First-principles data

| Crystal | Symmetry | System | Functional | Result |
|---|---|---|---|---|
| cubic LaAlO3 | - | +2% strain applied along the [110] axis | PBEsol | strain energy 4.388 meV atom⁻¹; uniaxial stress σ (positive in tension) 6.716 GPa |
| Al4Cu2Ni3Pt | P3m1 | - | SCAN | density of states N(E) averaged over approximately EF ± 0.2 eV 0.497 states/eV per atom |